DFT results

Task: estimate the LDA result for VMoSi2C4 (space group P3m1) (keeping the WMoSi2C4 lattice).
Answer: calculated band-gap energy 0.0 eV

Q: What does MACE-MPA-0 (machine-learned potential) give for Rb4HI3 (space group Cmmm)?
A: The average volume per atom is 45 Å³/atom.

Task: estimate the vdW-DF2 result for yttrium cobalt hydride (YCoH6) (space group R-3m).
Answer: formation energy per atom -0.3 eV atom⁻¹

In the lab, KAlO2 (cubic, Fd-3m) shows a refractive index of 1.603 (single crystal, at 589 nm).
Task: estimate the AM05 result for potassium aluminate (KAlO2) (space group P63/mmc).
Answer: direction-averaged optical dielectric constant 3.254, n_avg (long-wavelength limit, mean over directions) 1.804 and birefringence (ne − no) 0.030